{"formula": "cleavage of SiH3Cl* into SiH2Cl* + H* on a NbSi2(10-12) slab terminated by Si and pre-covered by 7.8 CH3O per nm²", "case": "1.53 nm² cell", "xc": "r2SCAN+rVV10//rev-vdW-DF2", "remark": "the same calculation in rev-vdW-DF2 missed its lab check on clean surfaces' barriers; the surface itself rearranges; the layer rearranges into a higher form than its reference, and a lower one may exist; the barrier may be far too high, as the top wasn't joined to the reactant; no saddle, as the path falls straight to the products", "height of the proposed path's energy maximum above the individually adsorbed products [eV]": 0.96, "maximum energy along the proposed reaction path, relative to the gas-phase reactant [eV]": 0.64}
{"formula": "dissociation of adsorbed O3 into adsorbed O2 and O on the Ru(0001) surface precovered with 1.9 MeCp ligands per nm²", "case": "1.59 nm² cell", "xc": "optB88-vdW//rev-vdW-DF2", "remark": "the same calculation in rev-vdW-DF2 missed its lab check on clean surfaces' barriers; an adsorbed state may be short-lived; no saddle, as the path falls straight to the products; a reactant or product has no intact minimum", "height of the proposed path's energy maximum above the individually adsorbed products [eV]": 2.78}